Computed values

r²SCAN+U+rVV10 run on monoclinic FeGa2Cl6 in C2/c, #15 finished: total magnetic moment per atom = 0.00 μB/atom